Simulation summary

Task: estimate the Stillinger-Weber (force field) result for HgZn2SSe2 [P3m1].
Answer: average volume per atom 23.5 Å3/atom

Task: estimate the DFT (PBEsol) result for hexagonal Cs₃AgTe [P6₃/m] (-1.5% uniaxial strain parallel to [0001]).
Answer: average volume per atom 46.0 Å3/atom